Compound	Space group	Functional	Result
Fe$_5$O$_8$	P4$_3$2$_1$2	r2SCAN+U	theoretical density 4.66 g cm⁻³; E$_{compound}$ − E$_{competing}$ phases 73 meV atom⁻¹
BiInCsSb$_3$	Pnma	r2SCAN+rVV10	average volume per atom 38.5 A^3/atom